Calculated properties

According to PET-MAD, on structures that it relaxed and DFT didn't, YIrGe2(001) (#71) (remark: on (001), nearest to Ge and Y) has a MLIP energy of adjacent coadsorbed CH4 fragments (MLIP-relaxed structures) of 0.16 eV.